Relaxed structures from a DFT study of these cases:
- a Ga dangling bond (backed by three N) with added Cl near the interface of SiO2 on the polar faces of GaN
- a Ga dangling bond (backed by three N) near the interface of SiO2 on the polar faces of GaN

They can include metastable forms and reference structures, such as a clean host or a free molecule. Learned potentials proposed many of the starting structures, and made any amorphous part.

A periodic cell (ClGa79H5N75O73Si33, charge +1, net moment 1 μB), relaxed in r2SCAN:
266
Lattice="11.4786 0 0 -0.4415 11.4701 0 0.483 -0.349 25.1699" pbc="T T T"
N 2.303 8.86 0.436
N 8.459 7.213 0.51
N 4.597 11.123 0.602
N 9.382 4.193 0.7
N 6.25 4.891 0.744
N 3.225 5.744 0.715
N 0.118 6.491 0.716
N 5.412 8.023 0.683
N 10.71 9.573 0.825
N 7.722 10.365 0.844
N 1.889 0.472 0.851
N 10.316 1.198 0.906
N 7.198 1.934 0.896
N 1.012 3.479 0.85
N 4.114 2.733 0.967
Ga 10.252 7.746 1.245
Ga 4.074 9.358 1.21
Ga 3.722 0.892 1.339
Ga 8.015 5.443 1.26
Ga 1.882 7.073 1.254
Ga 7.199 8.56 1.32
Ga 1.029 10.099 1.312
Ga 6.76 0.122 1.381
Ga 8.978 2.44 1.428
Ga 2.766 4.007 1.43
Ga 11.123 4.749 1.356
Ga 5.001 6.214 1.363
Ga 0.565 1.714 1.497
Ga 5.884 3.196 1.522
Ga 9.455 10.899 1.489
N 1.902 7.056 3.243
N 10.25 7.787 3.241
N 4.095 9.325 3.219
N 6.757 0.128 3.349
N 3.684 0.896 3.328
N 11.147 4.731 3.322
N 8.06 5.503 3.255
N 4.992 6.265 3.31
N 7.192 8.546 3.279
N 1.022 10.076 3.28
N 0.586 1.685 3.422
N 8.953 2.443 3.385
N 5.876 3.197 3.44
N 2.772 3.985 3.37
N 9.419 10.853 3.417
Ga 3.221 5.782 3.931
Ga 0.122 6.537 3.883
Ga 8.508 7.268 3.927
Ga 5.417 8.058 3.914
Ga 2.352 8.824 3.92
Ga 10.742 9.55 3.941
Ga 1.917 0.381 3.95
Ga 10.288 1.176 4.014
Ga 7.198 1.906 4.008
Ga 4.092 2.682 3.989
Ga 1.004 3.482 3.987
Ga 9.371 4.244 3.951
Ga 6.319 5.005 3.973
Ga 7.64 10.323 3.969
Ga 4.549 11.085 3.952
N 1.904 0.378 5.911
N 4.094 2.688 5.95
N 1.006 3.468 5.932
N 9.364 4.24 5.909
N 6.309 5.004 5.931
N 3.24 5.773 5.886
N 0.132 6.539 5.862
N 8.507 7.277 5.899
N 5.434 8.054 5.897
N 2.358 8.831 5.892
N 10.748 9.566 5.904
N 7.644 10.327 5.936
N 4.554 11.09 5.925
N 10.29 1.165 5.966
N 7.189 1.916 5.955
Ga 3.657 0.886 6.543
Ga 0.598 1.661 6.534
Ga 8.954 2.447 6.549
Ga 5.875 3.216 6.548
Ga 2.777 4 6.514
Ga 11.139 4.752 6.478
Ga 1.911 7.041 6.485
Ga 10.269 7.799 6.522
Ga 6.762 0.131 6.567
Ga 8.057 5.511 6.586
Ga 4.995 6.278 6.561
Ga 7.195 8.549 6.564
Ga 4.121 9.312 6.565
Ga 1.021 10.079 6.563
Ga 9.421 10.83 6.554
N 11.12 4.747 8.422
N 1.937 7.038 8.427
N 6.769 0.138 8.535
N 3.647 0.887 8.507
N 0.62 1.657 8.5
N 8.952 2.437 8.495
N 5.869 3.22 8.511
N 2.764 4.013 8.471
N 5.005 6.273 8.543
N 10.257 7.803 8.484
N 7.207 8.555 8.54
N 1.023 10.082 8.548
N 9.444 10.828 8.521
N 8.037 5.505 8.563
N 4.139 9.31 8.553
Ga 4.08 2.7 9.021
Ga 0.97 3.474 8.992
Ga 0.156 6.535 8.978
Ga 10.311 1.177 9.075
Ga 7.188 1.94 9.145
Ga 9.377 4.217 9.122
Ga 3.234 5.787 9.142
Ga 2.347 8.79 9.127
Ga 4.553 11.126 9.128
Ga 1.908 0.385 9.229
Ga 6.276 4.979 9.244
Ga 8.514 7.28 9.202
Ga 5.474 8.028 9.208
Ga 10.75 9.541 9.194
Ga 7.677 10.34 9.16
N 4.009 2.718 10.939
N 0.943 3.783 10.918
N 0.218 6.578 10.851
N 10.316 1.185 10.978
N 7.156 1.951 11.104
N 9.358 4.2 11.071
N 3.266 5.769 11.131
N 2.406 8.749 11.081
N 7.723 10.358 11.115
N 4.54 11.148 11.123
N 8.503 7.263 11.197
N 5.495 8.043 11.244
N 10.788 9.483 11.239
N 1.95 0.319 11.264
N 6.22 4.945 11.273
Ga 2.735 3.99 11.464
Ga 4.143 9.335 11.49
Ga 11.047 4.925 11.589
Ga 6.801 0.157 11.717
Ga 8.959 2.411 11.708
Ga 10.331 7.624 11.682
Ga 9.489 10.854 11.694
Ga 3.735 1.015 11.777
Ga 5.751 3.108 11.754
Ga 8.02 5.438 11.794
Ga 1.892 6.989 11.796
Ga 7.267 8.615 11.911
Ga 1.12 9.946 11.889
Ga 0.432 1.226 12.019
Ga 4.956 6.275 11.997
O 10.644 6.051 13.071
O 4.858 2.095 13.218
O 10.86 0.135 13.288
Cl 1.515 2.661 13.339
H 1.679 6.884 13.3
O 6.642 -0.137 13.461
O 8.974 1.972 13.466
O 8.226 5.235 13.574
O 1.44 9.74 13.65
O 7.411 8.974 13.697
O 4.785 6.349 13.813
Si 9.786 0.899 14.347
Si 9.633 5.558 14.275
Si 7.032 10.37 14.448
Si 4.948 2.457 14.835
O 6.048 3.662 14.898
O 3.16 8.087 14.895
Si 2.357 9.494 14.943
O 3.494 10.668 14.945
O 8.417 11.154 14.883
O 10.214 4.253 15.007
Si 3.896 6.666 15.135
O 3.499 2.977 15.329
O 2.75 5.487 15.265
O 9.62 6.83 15.273
O 10.621 1.679 15.493
O 5.394 1.209 15.742
O 6.023 10.224 15.718
Si 10.893 3.199 16.031
O 0.989 3.523 15.972
Si 2.507 4.066 16.015
O 7.359 5.865 16.02
Si 4.675 11.092 15.985
Si 6.772 4.341 16.19
O 1.505 9.563 16.297
Si 8.517 6.956 16.442
O 4.714 6.756 16.567
O 7.894 3.307 16.71
O 8.184 8.535 16.651
O 10.483 9.902 16.871
O 5.644 4.47 17.348
O 10.299 3.323 17.541
Si 0.477 9.607 17.521
Si 9.003 9.666 17.5
O 4.158 10.829 17.489
O 2.831 4.215 17.553
O 8.084 10.984 17.699
Si 5.266 5.958 17.9
O 9.121 6.467 17.861
Si 8.761 3.205 18.09
O 0.504 8.178 18.305
O 0.912 10.804 18.54
O 6.615 6.498 18.668
O 8.495 1.827 18.867
Si 4.829 -0.162 19.024
Si 7.968 0.31 19.015
Si 2.799 4.916 18.99
O 4.12 5.864 19.035
O 9.351 9.196 19.017
O 6.379 0.254 19.139
O 8.301 4.385 19.107
Si 8.131 6 19.065
O 1.479 5.825 19.19
O 3.966 1.19 19.281
Si 0.983 7.313 19.595
O 2.874 3.677 20
O 3.984 10.069 20.006
Si 1.173 -0.127 20.071
O 2.253 8.06 20.25
O 1.626 1.412 20.299
Si 3.104 2.114 20.309
Si 9.411 10.11 20.366
O 8.114 11.069 20.355
O 8.597 6.645 20.459
O 10.665 11.123 20.465
O 11.229 7.129 20.648
Si 2.844 9.392 20.951
O 1.644 10.47 21.076
Si 9.774 7.374 21.302
O 9.492 8.961 21.486
O 3.947 2.194 21.683
O 5.357 0.043 22.321
O 3.243 8.948 22.47
Si 4.835 1.475 22.806
O 9.668 6.755 22.823
O 5.735 8.961 23.399
O 4.927 4.475 23.5
O 11.069 4.587 23.538
O 1.125 7.647 23.505
O 6.048 2.238 23.577
O 9.777 2.226 23.621
O 8.37 4.419 23.633
O 2.331 5.04 23.559
O 1.127 1.197 23.732
O 6.976 6.562 23.651
O 7.794 -0.243 23.802
O 4.277 6.915 23.797
O 8.321 8.636 23.832
Si 2.288 8.705 23.778
Ga 5.608 10.701 23.766
O 9.919 10.652 23.826
Ga 0.765 5.898 23.918
Si 8.531 7.05 23.937
O 1.629 10.199 23.884
O 3.709 1.019 23.955
Si 9.796 3.768 24.042
Ga 6.609 4.006 23.958
Ga 10.861 0.894 24.097
Si 3.781 5.385 24.083
Si 5.738 7.561 24.078
Si 8.451 10.171 24.24
Si 2.313 0.278 24.258
H 7.649 1.552 25.039
H 1.504 3.076 24.996
H 11.138 9.348 24.978
H 4.682 2.41 25.121

A periodic cell (ClGa79H5N75O73Si33, charge +3, net moment 1 μB), relaxed in r2SCAN:
266
Lattice="11.4786 0 0 -0.4415 11.4701 0 0.483 -0.349 25.1699" pbc="T T T"
N 2.32 8.863 0.413
N 8.488 7.234 0.523
N 4.609 11.137 0.589
N 9.409 4.211 0.707
N 3.26 5.747 0.721
N 0.147 6.49 0.704
N 5.425 8.043 0.673
N 1.893 0.469 0.842
N 1.033 3.48 0.85
N 6.299 4.967 0.777
N 10.72 9.578 0.831
N 7.731 10.379 0.845
N 10.322 1.201 0.9
N 7.213 1.962 0.87
N 4.131 2.742 0.91
Ga 1.902 7.081 1.249
Ga 4.08 9.377 1.208
Ga 3.726 0.904 1.322
Ga 8.077 5.474 1.314
Ga 10.289 7.752 1.251
Ga 7.217 8.579 1.329
Ga 1.04 10.097 1.316
Ga 6.774 0.147 1.373
Ga 8.996 2.454 1.428
Ga 2.784 4.005 1.433
Ga 11.155 4.756 1.366
Ga 5.011 6.259 1.406
Ga 0.571 1.717 1.492
Ga 5.9 3.228 1.472
Ga 9.466 10.906 1.492
N 1.923 7.065 3.237
N 10.272 7.794 3.243
N 4.111 9.338 3.211
N 6.771 0.146 3.337
N 3.698 0.911 3.308
N 11.17 4.74 3.326
N 8.087 5.518 3.279
N 5.009 6.283 3.33
N 7.208 8.557 3.283
N 1.041 10.083 3.279
N 0.6 1.693 3.417
N 8.97 2.456 3.381
N 5.891 3.218 3.399
N 2.794 3.992 3.365
N 9.434 10.862 3.417
Ga 3.235 5.79 3.942
Ga 0.145 6.545 3.892
Ga 8.531 7.286 3.945
Ga 5.435 8.078 3.932
Ga 2.371 8.832 3.926
Ga 10.761 9.559 3.947
Ga 4.563 11.1 3.947
Ga 1.935 0.391 3.951
Ga 10.304 1.184 4.019
Ga 7.21 1.924 4
Ga 4.117 2.691 3.984
Ga 1.025 3.485 3.992
Ga 9.399 4.249 3.966
Ga 6.337 5.012 3.981
Ga 7.654 10.338 3.973
N 1.919 0.389 5.907
N 7.201 1.931 5.944
N 4.112 2.698 5.94
N 1.023 3.478 5.931
N 9.381 4.25 5.915
N 6.323 5.013 5.931
N 3.254 5.783 5.889
N 0.148 6.55 5.864
N 8.522 7.29 5.906
N 5.448 8.066 5.902
N 2.373 8.84 5.891
N 10.763 9.577 5.905
N 7.656 10.34 5.934
N 4.567 11.103 5.916
N 10.304 1.177 5.965
Ga 0.611 1.673 6.546
Ga 2.793 4.01 6.525
Ga 11.155 4.764 6.491
Ga 1.925 7.054 6.499
Ga 10.284 7.812 6.535
Ga 6.771 0.147 6.572
Ga 3.67 0.9 6.55
Ga 8.965 2.458 6.559
Ga 5.887 3.227 6.561
Ga 8.07 5.523 6.598
Ga 5.007 6.29 6.574
Ga 7.207 8.565 6.578
Ga 4.133 9.329 6.575
Ga 1.034 10.093 6.574
Ga 9.432 10.844 6.564
N 11.135 4.756 8.426
N 1.952 7.045 8.433
N 6.781 0.148 8.532
N 3.659 0.896 8.506
N 0.634 1.667 8.506
N 8.964 2.444 8.498
N 5.88 3.228 8.514
N 2.778 4.02 8.472
N 5.018 6.281 8.546
N 10.272 7.811 8.486
N 7.22 8.564 8.543
N 9.459 10.837 8.522
N 8.049 5.512 8.566
N 4.153 9.32 8.551
N 1.037 10.09 8.551
Ga 4.092 2.707 9.039
Ga 0.986 3.483 9.01
Ga 0.171 6.542 8.994
Ga 10.327 1.184 9.091
Ga 9.393 4.223 9.136
Ga 2.364 8.797 9.139
Ga 4.565 11.134 9.141
Ga 1.924 0.393 9.247
Ga 7.2 1.946 9.159
Ga 3.249 5.79 9.16
Ga 8.53 7.287 9.214
Ga 5.487 8.037 9.223
Ga 10.764 9.548 9.209
Ga 7.692 10.349 9.171
Ga 6.288 4.984 9.26
N 4.017 2.725 10.948
N 0.955 3.805 10.926
N 0.231 6.587 10.861
N 10.329 1.192 10.988
N 7.165 1.957 11.11
N 9.37 4.205 11.078
N 3.279 5.771 11.139
N 2.423 8.751 11.086
N 7.734 10.364 11.117
N 4.549 11.156 11.123
N 8.515 7.267 11.195
N 5.505 8.051 11.244
N 10.795 9.487 11.238
N 1.962 0.323 11.272
N 6.229 4.948 11.276
Ga 2.744 3.994 11.495
Ga 4.156 9.346 11.512
Ga 11.055 4.937 11.61
Ga 6.809 0.164 11.728
Ga 8.968 2.417 11.724
Ga 10.34 7.629 11.708
Ga 9.496 10.86 11.711
Ga 3.748 1.022 11.802
Ga 5.757 3.111 11.772
Ga 8.027 5.447 11.805
Ga 1.906 6.996 11.81
Ga 7.276 8.619 11.915
Ga 1.127 9.948 11.889
Ga 0.44 1.222 12.043
Ga 4.967 6.284 12.011
O 10.638 6.076 13.079
O 4.859 2.084 13.223
O 10.857 0.132 13.297
Cl 1.532 2.667 13.341
H 1.694 6.864 13.31
O 6.63 -0.176 13.457
O 8.958 1.953 13.469
O 8.229 5.239 13.578
O 1.425 9.71 13.641
O 7.434 8.963 13.695
O 4.801 6.377 13.817
Si 9.632 5.564 14.29
Si 9.777 0.891 14.362
Si 7.031 10.349 14.456
Si 4.945 2.439 14.85
O 6.04 3.647 14.907
O 3.134 8.069 14.913
Si 2.336 9.478 14.942
O 3.479 10.647 14.929
O 8.405 11.147 14.891
O 10.223 4.247 14.989
Si 3.897 6.659 15.14
O 2.768 5.46 15.228
O 3.496 2.948 15.348
O 9.614 6.824 15.296
O 10.615 1.677 15.495
O 5.395 1.179 15.735
O 6.006 10.188 15.708
Si 10.893 3.199 16.03
O 0.99 3.513 15.964
Si 2.506 4.058 16.006
O 7.357 5.842 16.031
Si 4.663 11.064 15.971
Si 6.764 4.321 16.205
O 1.459 9.572 16.276
Si 8.501 6.943 16.459
O 4.707 6.742 16.575
O 7.886 3.285 16.717
O 8.138 8.515 16.65
O 10.424 9.89 16.857
O 5.635 4.456 17.363
O 10.296 3.331 17.536
O 2.814 4.25 17.543
Si 0.421 9.589 17.49
Si 8.947 9.654 17.495
O 4.139 10.8 17.474
O 8.018 10.965 17.695
Si 5.262 5.947 17.91
O 9.11 6.471 17.882
Si 8.762 3.194 18.091
O 0.464 8.159 18.267
O 0.851 10.768 18.53
O 6.608 6.483 18.687
O 8.51 1.812 18.866
Si 4.787 -0.124 18.985
Si 7.921 0.318 19.002
Si 2.779 4.945 18.98
O 4.114 5.868 19.049
O 9.299 9.183 19.014
O 6.325 0.331 19.119
O 8.297 4.37 19.113
Si 8.123 5.983 19.078
O 3.882 1.213 19.196
O 1.471 5.859 19.205
Si 0.957 7.344 19.576
Si 1.087 -0.125 20.033
O 2.825 3.694 19.984
O 3.955 10.15 20.033
O 1.486 1.44 20.159
Si 2.966 2.111 20.191
O 2.206 8.132 20.237
O 8.034 11.053 20.347
Si 9.335 10.1 20.356
O 8.588 6.606 20.492
O 10.596 11.103 20.469
O 11.213 7.175 20.643
Si 2.794 9.458 20.937
O 1.608 10.557 21.077
Si 9.758 7.387 21.291
O 9.41 8.959 21.489
O 3.712 2.068 21.631
O 5.499 0.104 22.285
O 3.214 9.028 22.472
Si 4.666 1.403 22.686
O 9.717 6.796 22.84
O 5.875 2.303 23.368
O 5.696 8.958 23.373
O 11.145 4.537 23.533
O 1.176 7.588 23.468
O 4.993 4.352 23.578
O 8.48 4.5 23.596
O 2.385 4.96 23.573
O 1.112 1.201 23.734
O 9.748 2.227 23.654
O 7.002 6.525 23.675
O 4.362 6.816 23.735
O 7.784 -0.237 23.814
O 8.249 8.628 23.849
Si 2.26 8.712 23.76
O 9.91 10.638 23.821
Ga 5.603 10.697 23.781
O 3.696 0.86 23.898
Ga 0.821 5.858 23.906
O 1.507 10.157 23.903
Ga 6.74 4.487 24.003
Si 8.593 7.066 23.955
Ga 10.844 0.886 24.085
Si 9.854 3.769 24.053
Si 3.818 5.327 24.106
Si 5.748 7.575 24.079
Si 8.443 10.171 24.241
Si 2.255 0.23 24.253
H 7.717 1.576 25.015
H 1.518 3.082 24.995
H 11.152 9.357 24.985
H 4.682 2.433 25.064

A periodic cell (ClGa79H5N75O73Si33, charge +4), relaxed in r2SCAN:
266
Lattice="11.4786 0 0 -0.4415 11.4701 0 0.483 -0.349 25.1699" pbc="T T T"
N 2.318 8.839 0.407
N 8.475 7.198 0.499
N 4.611 11.108 0.591
N 9.395 4.18 0.682
N 6.267 4.885 0.725
N 3.241 5.729 0.699
N 0.131 6.477 0.691
N 5.426 8.008 0.66
N 1.903 0.457 0.83
N 1.023 3.467 0.833
N 10.722 9.558 0.809
N 7.736 10.351 0.835
N 10.329 1.184 0.883
N 7.209 1.924 0.874
N 4.118 2.719 0.94
Ga 8.034 5.434 1.247
Ga 1.89 7.06 1.232
Ga 10.266 7.731 1.227
Ga 4.083 9.34 1.187
Ga 3.73 0.878 1.324
Ga 11.135 4.74 1.334
Ga 7.213 8.545 1.296
Ga 1.042 10.084 1.287
Ga 6.775 0.112 1.365
Ga 8.992 2.43 1.406
Ga 2.772 3.996 1.417
Ga 5.011 6.208 1.35
Ga 0.576 1.702 1.473
Ga 5.89 3.186 1.49
Ga 9.47 10.889 1.47
N 8.071 5.494 3.239
N 1.91 7.045 3.229
N 10.261 7.774 3.226
N 4.101 9.318 3.197
N 6.761 0.121 3.33
N 3.69 0.89 3.313
N 11.158 4.723 3.301
N 4.999 6.256 3.296
N 7.201 8.535 3.259
N 1.033 10.069 3.26
N 0.594 1.676 3.403
N 8.961 2.436 3.367
N 5.878 3.189 3.411
N 2.779 3.976 3.355
N 9.429 10.844 3.399
Ga 1.926 0.372 3.944
Ga 9.389 4.235 3.943
Ga 3.228 5.769 3.928
Ga 0.133 6.52 3.88
Ga 8.52 7.258 3.917
Ga 5.428 8.052 3.897
Ga 2.361 8.813 3.907
Ga 10.757 9.536 3.925
Ga 7.649 10.311 3.948
Ga 4.556 11.075 3.941
Ga 10.3 1.166 4.004
Ga 7.203 1.897 3.992
Ga 4.098 2.673 3.983
Ga 1.01 3.47 3.977
Ga 6.331 4.99 3.957
N 1.904 0.381 5.904
N 7.179 1.921 5.932
N 4.087 2.694 5.939
N 1.002 3.463 5.915
N 9.377 4.246 5.896
N 6.316 4.998 5.905
N 3.237 5.767 5.884
N 0.131 6.525 5.86
N 8.509 7.278 5.884
N 5.432 8.061 5.87
N 2.356 8.832 5.878
N 10.754 9.561 5.883
N 7.641 10.329 5.906
N 4.55 11.094 5.912
N 10.289 1.166 5.953
Ga 3.655 0.898 6.547
Ga 0.595 1.669 6.544
Ga 8.942 2.459 6.529
Ga 5.863 3.222 6.548
Ga 2.755 3.993 6.529
Ga 11.147 4.738 6.509
Ga 5.005 6.283 6.529
Ga 1.904 7.047 6.478
Ga 10.27 7.798 6.517
Ga 7.191 8.557 6.549
Ga 9.416 10.825 6.53
Ga 6.759 0.135 6.554
Ga 8.059 5.511 6.579
Ga 4.116 9.317 6.555
Ga 1.018 10.085 6.559
N 1.926 7.052 8.422
N 6.767 0.146 8.513
N 3.645 0.911 8.511
N 0.607 1.657 8.502
N 8.924 2.462 8.46
N 5.843 3.236 8.506
N 2.72 4.009 8.485
N 11.139 4.72 8.459
N 8.039 5.507 8.546
N 5.027 6.288 8.491
N 10.261 7.803 8.473
N 7.2 8.569 8.513
N 4.129 9.322 8.542
N 1.019 10.093 8.55
N 9.437 10.813 8.48
Ga 10.267 1.171 9.007
Ga 0.144 6.521 8.975
Ga 7.17 1.951 9.129
Ga 4.056 2.73 9.055
Ga 0.956 3.446 9.136
Ga 9.379 4.223 9.139
Ga 3.26 5.786 9.057
Ga 2.344 8.807 9.115
Ga 4.555 11.14 9.118
Ga 1.909 0.396 9.221
Ga 6.276 4.992 9.233
Ga 8.507 7.289 9.177
Ga 5.474 8.04 9.187
Ga 10.743 9.546 9.195
Ga 7.678 10.348 9.156
N 10.229 1.194 10.883
N 0.197 6.54 10.859
N 3.965 2.793 10.976
N 3.308 5.798 10.998
N 7.117 1.971 11.079
N 9.37 4.222 11.084
N 8.483 7.283 11.139
N 2.377 8.781 11.116
N 7.737 10.384 11.103
N 4.531 11.169 11.104
N 0.888 3.411 11.174
N 5.489 8.073 11.218
N 10.781 9.495 11.242
N 1.935 0.392 11.302
N 6.21 4.976 11.271
Ga 2.659 4.07 11.534
Ga 1.908 6.963 11.534
Ga 4.143 9.364 11.486
Ga 6.803 0.174 11.712
Ga 3.744 1.053 11.747
Ga 0.423 1.55 11.712
Ga 8.922 2.429 11.667
Ga 5.731 3.137 11.739
Ga 11.108 4.865 11.668
Ga 10.298 7.625 11.678
Ga 9.525 10.922 11.676
Ga 8.025 5.47 11.777
Ga 7.28 8.64 11.877
Ga 1.07 10.029 11.912
Ga 4.953 6.324 11.953
O 10.484 6.178 13.022
O 10.991 0.344 13.175
O 4.859 2.045 13.187
O 6.641 -0.184 13.444
O 8.935 1.981 13.418
Cl 1.685 5.377 13.35
O 8.113 5.33 13.574
O 1.501 9.547 13.633
O 7.435 8.937 13.668
O 4.605 6.629 13.793
Si 9.843 0.945 14.251
Si 9.537 5.627 14.254
Si 7.107 10.354 14.399
O 8.528 11.126 14.726
Si 4.925 2.384 14.803
O 6.002 3.612 14.902
O 10.169 4.281 14.878
O 3.647 10.37 14.941
Si 2.284 9.535 15.008
O 3.432 2.849 15.247
Si 4.03 6.596 15.284
O 9.603 6.832 15.327
O 2.773 7.86 15.348
O 10.615 1.722 15.435
O 5.343 1.118 15.689
O 0.976 3.58 15.746
O 3.052 5.383 15.68
O 6.155 10.221 15.719
Si 10.876 3.253 15.92
H 2.127 7.528 15.999
Si 4.768 11 15.989
Si 2.519 3.893 16.083
O 7.395 5.772 16.069
Si 6.762 4.262 16.2
O 1.427 9.781 16.309
Si 8.508 6.91 16.506
O 4.941 6.893 16.592
O 7.849 3.207 16.73
O 8.127 8.473 16.728
O 10.41 9.864 16.835
O 5.582 4.447 17.3
O 10.304 3.39 17.438
Si 8.952 9.631 17.526
Si 0.381 9.652 17.541
O 4.214 10.783 17.484
O 2.633 3.846 17.666
O 8.018 10.934 17.705
Si 5.301 5.929 17.913
O 9.125 6.438 17.921
Si 8.803 3.162 18.061
O 0.565 8.164 18.193
O 0.768 10.818 18.591
O 8.614 1.774 18.841
O 6.612 6.388 18.762
O 4.013 5.806 18.863
Si 4.83 -0.129 19.011
Si 7.962 0.306 19.015
Si 2.724 4.816 18.96
O 9.409 9.224 19.035
O 6.365 0.349 19.138
O 8.332 4.314 19.107
O 1.444 5.803 19.105
Si 8.153 5.923 19.117
O 3.912 1.197 19.23
Si 0.99 7.305 19.527
O 3.983 10.111 20.011
Si 1.112 -0.115 20.129
O 2.869 3.705 20.105
O 2.262 8.061 20.179
O 1.594 1.418 20.322
Si 3.071 2.111 20.293
Si 9.388 10.113 20.404
O 8.068 11.037 20.358
O 8.621 6.572 20.507
O 11.236 7.171 20.588
O 10.622 11.143 20.592
Si 2.833 9.389 20.911
O 1.626 10.456 21.069
Si 9.794 7.363 21.295
O 9.452 8.935 21.496
O 3.943 2.13 21.654
O 5.476 0.064 22.307
O 3.244 8.94 22.433
Si 4.837 1.458 22.776
O 9.73 6.76 22.834
O 5.721 8.94 23.375
O 6.029 2.269 23.543
O 4.947 4.443 23.482
O 11.103 4.541 23.519
O 1.145 7.614 23.469
O 9.767 2.198 23.621
O 8.409 4.424 23.603
O 2.343 5 23.553
O 7 6.528 23.635
O 1.147 1.185 23.717
Si 2.291 8.687 23.74
O 7.808 -0.257 23.804
O 4.31 6.869 23.756
O 8.299 8.612 23.834
O 9.936 10.624 23.818
Ga 5.627 10.671 23.779
O 3.746 0.938 23.919
Ga 6.655 4.064 23.936
Ga 0.775 5.873 23.885
Si 8.561 7.029 23.919
O 1.619 10.171 23.871
Si 9.82 3.743 24.019
Ga 10.876 0.873 24.06
Si 3.787 5.356 24.07
Si 5.761 7.537 24.052
Si 2.321 0.249 24.234
Si 8.467 10.149 24.227
H 7.683 1.535 25.017
H 1.514 3.069 24.977
H 11.15 9.332 24.961
H 4.676 2.401 25.094
